Formula & Space group & System & Functional & Remark & Result \\
\hline
ordered GeSe$_{0.25}$Te$_{0.75}$ & Cm & - & r2SCAN meta-GGA & - & lattice constant a 12.02 Å; lattice constant b 8.233 Å; lattice constant c 4.371 Å \\
CrFe2Rh & I4/mmm & - & BLYP+SOC & doubtful: the run may have ended in a false, metastable or unconverged electronic or spin state & net moment 0.0 μB/atom \\
Cs2BaThS4 & P2/m & neutral Ba vacancy, 32-atom cell & r²SCAN+D4 & - & calculated widest gap near the Fermi level 2.492 eV; calculated gap between filled and empty levels 0.000 eV \\
Ti-Sn compound TiSn$_{2}$ & Fddd & V$_\text{Ti}$[0] center, calculated in a cell of 36 atoms & HSE06 hybrid DFT & - & density of states within about 0.4 eV of the Fermi level 0.485 states/eV per atom \\